Computed values

Q: What does DFT (PBE) give for cristobalite-type boron phosphate [I$\bar{4}$] (uniaxial strain ∥ [110]: -1%)?
A: The low-frequency dielectric constant is 4.9.

Q: What does PET-MAD-S 1.6 (machine-learned potential) give for SnHg$_{3}$Pt$_{2}$ [R3m] (remark: without LO-TO splitting)?
A: The top zone-centre optical mode is 151 cm⁻¹.

Q: What does PBE+D3(BJ) give for ordered W$_{0.5}$Mo$_{0.5}$Te$_{2}$ [Pmn2$_{1}$] (+1% biaxial (001) strain at constant perpendicular cell length)?
A: The computed band gap is 0.00 eV.

Q: What does DFT (PBEsol) give for Nb$_{2}$GeO$_{6}$ [P$\bar{3}$m1]?
A: The V/N is 10.6 Å^3/atom.

Q: What does PET-MAD-S 1.6 (machine-learned potential) give for Mo$_{2}$WN$_{3}$ [P6$_{3}$/mmc]?
A: The ΔH$_{f}$ is -0.45 eV atom⁻¹.

Task: estimate the DFT (PBEsol) result for SrCaHf2O6 [P4/mmm].
Answer: computed band gap 3.69 eV

Task: estimate the SevenNet-0 (machine-learned potential) result for NbCsS$_{3}$ [Pm$\bar{3}$m].
Answer: ΔH$_{f}$ -0.87 eV atom⁻¹

Task: estimate the PBE0@PBE result for BiY$_{3}$O$_{4}$Se$_{2}$ [Amm2] (-1% equibiaxial strain in (010)).
Answer: computed band gap 3.37 eV

Task: estimate the WC result for HfWSiGe [Pmmm].
Answer: near-Fermi-level density of states (DOS, window half-width ≈ 0.4 eV) 0.508 states/eV per atom

Q: What does r2SCAN meta-GGA give for MoTaTi$_{2}$Si$_{4}$ [Pmm2] (remark: doubtful: it relaxed to a cell whose proportions differ from the given one's by over 8%)?
A: The ΔH$_{f}$ is -0.37 eV atom⁻¹.

Q: What does DFT (PBE) give for ZrHfCo$_{4}$Si$_{4}$ [C2/m]?
A: The shortest Si–neighbor distance in the first coordination shell is 2.235 Å and the longest Si bond length in the first coordination shell is 2.341 Å.

Task: estimate the revPBE result for TiHfSr$_{2}$O$_{6}$ [I4/m] (remark: doubtful).
Answer: hole eff. mass (directional harmonic avg.) 2.068 m₀